Q: What does r²SCAN give for F trapped at a vacancy of Zr in zirconium diboride [P6/mmm] (F coordinated by 1 B) (remark: not checked against measurements)?
A: The interstitial F–vacancy binding energy without zero-point correction (positive = attractive) is 3.06 eV and the binding energy E_b between the vacancy and the F interstitial (zero-point vibrations included, positive if binding is favourable) is 3.09 eV.